amorphous SiO$_{2}$ surface with an OH density of 4.1 nm⁻², RuO4 adsorbed on a full inhibitor layer of trimethoxy(phenyl)silane (bound by SiPh(OMe)3 + H* → SiC8H11O2* + CH4O; 2.1 per nm²), less one molecule per cell,, lateral cell area: 1.45 nm²; transition-state theory on HSE06-D3(BJ)//r²SCAN+rVV10 (remark: not checked against measurements; one patch of a glass that a learned potential made; the reference layer relaxed to a lower form; the slab has a lower form; with estimated vibrations); Arrhenius activation energy of molecular desorption (250 °C) 0.56 eV; log10 of the rate constant of molecular desorption in s⁻¹ (150 °C) 8.7; log10 of the rate constant of molecular desorption in s⁻¹ (250 °C) 10.0; log10 of the rate constant of molecular desorption in s⁻¹ (350 °C) 10.9
amorphous Si$_{3}$N$_{4}$, surface groups: 4.3 NH$_{2}$/nm² + 4.3 NH/nm², bis(ethylcyclopentadienyl)ruthenium adsorbed on a full inhibitor layer of methanesulfonic acid (bound by MeSO3H + NH2* → CH3SO3* + NH3; 3.4 per nm²), less one molecule per cell,, lateral cell area: 1.16 nm²; transition-state theory on HSE06-D3(BJ)//r²SCAN+rVV10 (remark: not checked against measurements; one patch of a glass that a learned potential made; the slab has a lower form; with estimated vibrations); Arrhenius activation energy of molecular desorption (250 °C) 0.87 eV; log10 of the rate constant of molecular desorption in s⁻¹ (150 °C) 7.8; log10 of the rate constant of molecular desorption in s⁻¹ (250 °C) 9.9; log10 of the rate constant of molecular desorption in s⁻¹ (350 °C) 11.2